With r²SCAN, we obtain for Li3ZnNb4O12 (No. 1) a plasma frequency of 2.07 eV, a Fermi-surface rms average of vF of 2.52 ×10⁵ m/s, a figure of merit ρ0λ of 30.3 ×10⁻¹⁶ Ω m², a minimum plasma energy ħω_p of 1.64 eV, an ωp,max of 2.50 eV and a ρ × λ (best axis) of 21.4 ×10⁻¹⁶ Ω m².
With r²SCAN, we obtain for LaRuSi (No. 129) a plasma frequency of 3.56 eV, a Fermi-surface rms average of vF of 3.75 ×10⁵ m/s, a figure of merit ρ0λ of 15.5 ×10⁻¹⁶ Ω m², a minimum plasma energy ħω_p of 3.37 eV, an ωp,max of 3.92 eV and a ρ × λ (best axis) of 12.5 ×10⁻¹⁶ Ω m².
Calculations on Ca2AgSb (No. 123) with r²SCAN+rVV10 yield a plasma frequency of 2.92 eV, a Fermi-surface rms average of vF of 5.72 ×10⁵ m/s, a figure of merit ρ0λ of 35.8 ×10⁻¹⁶ Ω m², a minimum plasma energy ħω_p of 2.63 eV, an ωp,max of 3.43 eV and a ρ × λ (best axis) of 26.6 ×10⁻¹⁶ Ω m².
Calculations on Zr2Sb (No. 139) with r²SCAN yield a plasma frequency of 3.62 eV, a Fermi-surface rms average of vF of 4.27 ×10⁵ m/s, a figure of merit ρ0λ of 17.4 ×10⁻¹⁶ Ω m², a minimum plasma energy ħω_p of 2.50 eV, an ωp,max of 4.07 eV and a ρ × λ (best axis) of 14.3 ×10⁻¹⁶ Ω m².
Calculations on BaPt2O6 (P-31m) with r²SCAN yield a plasma frequency of 0.50 eV, a Fermi-surface rms average of vF of 1.72 ×10⁵ m/s, a figure of merit ρ0λ of 380 ×10⁻¹⁶ Ω m², a minimum plasma energy ħω_p of 0.03 eV, an ωp,max of 0.61 eV and a ρ × λ (best axis) of 254 ×10⁻¹⁶ Ω m².
With r²SCAN, we obtain for MgTi5Rh6 (No. 71) a plasma frequency of 3.49 eV, a Fermi-surface rms average of vF of 2.63 ×10⁵ m/s, a figure of merit ρ0λ of 11.6 ×10⁻¹⁶ Ω m², a minimum plasma energy ħω_p of 2.83 eV, an ωp,max of 3.94 eV and a ρ × λ (best axis) of 9.62 ×10⁻¹⁶ Ω m².
With r²SCAN, we obtain for LaMg8Al4 (No. 139) a plasma frequency of 4.75 eV, a Fermi-surface rms average of vF of 6.76 ×10⁵ m/s, a figure of merit ρ0λ of 15.8 ×10⁻¹⁶ Ω m², a minimum plasma energy ħω_p of 3.90 eV, an ωp,max of 6.10 eV and a ρ × λ (best axis) of 10.3 ×10⁻¹⁶ Ω m².
Calculations on Y2Pt4CuP3 (No. 115) with r²SCAN yield a plasma frequency of 3.85 eV, a Fermi-surface rms average of vF of 4.70 ×10⁵ m/s, a figure of merit ρ0λ of 16.5 ×10⁻¹⁶ Ω m², a minimum plasma energy ħω_p of 2.57 eV, an ωp,max of 4.35 eV and a ρ × λ (best axis) of 12.9 ×10⁻¹⁶ Ω m².
Calculations on La3Mg4 (I4/mmm) with r²SCAN yield a plasma frequency of 4.15 eV, a Fermi-surface rms average of vF of 4.41 ×10⁵ m/s, a figure of merit ρ0λ of 13.8 ×10⁻¹⁶ Ω m², a minimum plasma energy ħω_p of 3.00 eV, an ωp,max of 4.62 eV and a ρ × λ (best axis) of 11.1 ×10⁻¹⁶ Ω m².
Calculations on La2PdAu3Sn4 (No. 115) with r²SCAN yield a plasma frequency of 4.27 eV, a Fermi-surface rms average of vF of 6.34 ×10⁵ m/s, a figure of merit ρ0λ of 18.2 ×10⁻¹⁶ Ω m², a minimum plasma energy ħω_p of 3.33 eV, an ωp,max of 4.67 eV and a ρ × λ (best axis) of 15.1 ×10⁻¹⁶ Ω m².
With r²SCAN, we obtain for Ta2PtAl (No. 99) a plasma frequency of 4.01 eV, a Fermi-surface rms average of vF of 4.91 ×10⁵ m/s, a figure of merit ρ0λ of 16.0 ×10⁻¹⁶ Ω m², a minimum plasma energy ħω_p of 3.93 eV, an ωp,max of 4.05 eV and a ρ × λ (best axis) of 14.9 ×10⁻¹⁶ Ω m².
Calculations on Hf2AlSn3 (No. 38) with r²SCAN yield a plasma frequency of 3.44 eV, a Fermi-surface rms average of vF of 5.82 ×10⁵ m/s, a figure of merit ρ0λ of 26.9 ×10⁻¹⁶ Ω m², a minimum plasma energy ħω_p of 2.74 eV, an ωp,max of 4.49 eV and a ρ × λ (best axis) of 17.5 ×10⁻¹⁶ Ω m².
With r²SCAN, we obtain for MgCu4Al (No. 216) a plasma frequency of 7.30 eV, a Fermi-surface rms average of vF of 7.73 ×10⁵ m/s and a figure of merit ρ0λ of 7.64 ×10⁻¹⁶ Ω m².
With r²SCAN, we obtain for VRuIr (No. 63) a plasma frequency of 5.03 eV, a Fermi-surface rms average of vF of 3.70 ×10⁵ m/s, a figure of merit ρ0λ of 7.94 ×10⁻¹⁶ Ω m², a minimum plasma energy ħω_p of 4.23 eV, an ωp,max of 5.92 eV and a ρ × λ (best axis) of 5.70 ×10⁻¹⁶ Ω m².
With r²SCAN+rVV10, we obtain for Ca2RhB (No. 160) a plasma frequency of 4.42 eV, a Fermi-surface rms average of vF of 5.57 ×10⁵ m/s, a figure of merit ρ0λ of 15.0 ×10⁻¹⁶ Ω m², a minimum plasma energy ħω_p of 2.49 eV, an ωp,max of 5.11 eV and a ρ × λ (best axis) of 11.6 ×10⁻¹⁶ Ω m².
With r²SCAN+U, we obtain for K3Mn4F12 (No. 229) a plasma frequency of 1.82 eV, a Fermi-surface rms average of vF of 3.47 ×10⁵ m/s, a figure of merit ρ0λ of 52.0 ×10⁻¹⁶ Ω m² and a degree of spin polarization of the current of 100 %.